Computed values

Within DFT (PBEsol), an atomically thin sheet of ordered GaTe0.5S0.5 is found to have a lattice constant a of 3.829 Å, a mean distance to the nearest neighbour of 2.470 Å, a height between the outermost atoms of 4.800 Å and a mean distance from S to its 3 nearest neighbours of 2.418 Å. Within DFT (PBE), rhombohedral Hf2NP [R-3m] is found to have a lattice constant a of 3.407 Å and a lattice constant c of 17.56 Å. orthorhombic ordered VW0.5Mo0.5S4 [Pmm2] was studied in PBE+D3(BJ), where its lattice constant a equals 3.144 Å, its lattice constant b equals 11.79 Å, its lattice constant c equals 5.451 Å, its density equals 5.243 g/cm³, its mean distance to the nearest neighbour equals 2.354 Å and its mean distance from V to its 6 nearest neighbours equals 2.347 Å. PbSiC2 [P3m1] was studied in DFT (PBEsol), where its lattice constant a equals 3.375 Å, its lattice constant c equals 5.655 Å, its density equals 7.718 g/cm³, its mean distance to the nearest neighbour equals 1.973 Å and its mean distance from Pb to its 4 nearest neighbours equals 2.205 Å.